Calculated properties

At the r²SCAN level, an O atom (bonded to 1 In, 1 Ga and 2 Zn; 2.53 Å from the defect) at interstitial H (charge -1; as H on metal; nearest metals In at 1.8 Å, In at 2.0 Å, Ga at 2.7 Å, Zn at 2.7 Å and Zn at 3.0 Å) in amorphous InGaZnO4 (remark: not checked against measurements; a learned potential made the glass; usually not the lowest form at this charge; includes a lasting rearrangement of the glass; without the cell's charged background, about 0.2 eV higher per unit of positive charge; with the core hole its sign may differ) shows an O 1s XPS binding energy shift (initial-state approximation) referenced to the mean of all O sites in the defect-free film of -0.14 eV and a ΔEB(O 1s, initial state) with respect to the same site in the defect-free cell of -0.13 eV.